compound, method, remark, result, measured
"indium phosphide/In0.5625Al0.4375P0.9375Sb0.0625 heterojunction, pseudomorphic on InP(001)", HSE06 + spin-orbit coupling, -, electron barrier from the first layer into the second 0.472 eV; calculated second layer's gap 1.824 eV, -
In0.5625Al0.4375P/AlAs0.875P0.125 on GaAs(110), HSE06 + spin-orbit coupling, -, electron barrier from the first layer into the second -0.103 eV, -
"Al0.0625Ga0.9375P0.6875Sb0.3125/aluminum arsenide heterojunction, pseudomorphic on GaAs(001)", HSE06 + spin-orbit coupling, the electron barrier from the first layer into the second and hole barrier from the first layer into the second missed their lab checks, electron barrier from the first layer into the second -0.307 eV, -
In0.25Al0.75N/In0.125Al0.375Ga0.5N on GaN(0001), HSE06 + spin-orbit coupling, -, electron barrier from the first layer into the second 0.006 eV; calculated second layer's gap 3.436 eV, -
"Si0.53125Ge0.34375Sn0.125/germanium heterojunction, pseudomorphic on Ge(001)", HSE06 + spin-orbit coupling, -, electron barrier from the first layer into the second 0.125 eV; calculated first layer's gap 0.850 eV, -
Si0.75Ge0.25/Si0.53125Ge0.46875 on Si0.75Ge0.25(001), HSE06 + spin-orbit coupling, the electron barrier from the first layer into the second missed its lab check, electron barrier from the first layer into the second 0.095 eV, -
"In0.125Al0.375Ga0.5N/In0.3125Al0.4375Ga0.25N heterojunction, pseudomorphic on GaN(0001)", HSE06 + spin-orbit coupling, the electron barrier from the first layer into the second missed its lab check, electron barrier from the first layer into the second -0.459 eV, -
"potassium niobate/barium titanate heterojunction, pseudomorphic on SrTiO3(001)", a dielectric-dependent hybrid + spin-orbit coupling, this method failed a lab check: barrier for electrons, electron barrier from the first layer into the second 0.449 eV, -
"Al0.1875Ga0.8125As0.5625Sb0.4375/In0.0625Ga0.9375P0.5Sb0.5 heterojunction, pseudomorphic on GaAs(001)", HSE06 + spin-orbit coupling, the electron barrier from the first layer into the second and hole barrier from the first layer into the second missed their lab checks, electron barrier from the first layer into the second -0.013 eV, -
InAs0.6875Sb0.3125/In0.8125Al0.1875As on GaSb(001), HSE06 + spin-orbit coupling, -, electron barrier from the first layer into the second 0.081 eV; hole barrier from the first layer into the second 0.349 eV; calculated first layer's gap 0.097 eV, -
"In0.5Al0.5P/gallium arsenide heterojunction, pseudomorphic on AlP0.625Sb0.375(001)", HSE06 + spin-orbit coupling, -, electron barrier from the first layer into the second -0.303 eV, the interface of GaAs with In0.5Al0.5P: conduction band offset = 0.31 eV (In0.5Al0.5P's edge is the higher)
"In0.3125Al0.5Ga0.1875As0.0625P0.9375/gallium arsenide heterojunction, pseudomorphic on GaAs(001)", HSE06 + spin-orbit coupling, -, electron barrier from the first layer into the second -0.141 eV, -
"Al0.875Ga0.125As/In0.4375Al0.5625P heterojunction, pseudomorphic on GaAs(001)", HSE06 + spin-orbit coupling, -, electron barrier from the first layer into the second -0.044 eV, -
"Al0.125Ga0.875P0.375Sb0.625/In0.1875Al0.8125As0.375P0.3125Sb0.3125 heterojunction, pseudomorphic on GaAs0.5625Sb0.4375(001)", HSE06 + spin-orbit coupling, the electron barrier from the first layer into the second and hole barrier from the first layer into the second missed their lab checks, electron barrier from the first layer into the second -0.126 eV, -
"InP0.6875Sb0.3125/aluminum antimonide heterojunction, pseudomorphic on InAs0.8125Sb0.1875(001)", HSE06 + spin-orbit coupling, -, electron barrier from the first layer into the second 1.043 eV; calculated first layer's gap 0.489 eV, -
"germanium/Si0.625Ge0.25Sn0.125 heterojunction, pseudomorphic on Ge(001)", HSE06 + spin-orbit coupling, the electron barrier from the first layer into the second missed its lab check, electron barrier from the first layer into the second -0.202 eV, -